Crystal  Space group  System  Functional  Remark  Result
CdPdF₆  R3̄  Cd self-interstitial  r2SCAN with HSE06 band edges  further charges may be stable  unpaired electrons (charge +2) 0.00; unpaired electrons (charge +1) 1; unpaired electrons (charge 0) 2
Ca2VO4Cl  Pbcm  O on Cl's site  r2SCAN with HSE06 band edges  -  unpaired electrons (charge +2) 1; unpaired electrons (charge +1) 0.00; unpaired electrons (charge 0) 1; unpaired electrons (charge -1) 0.00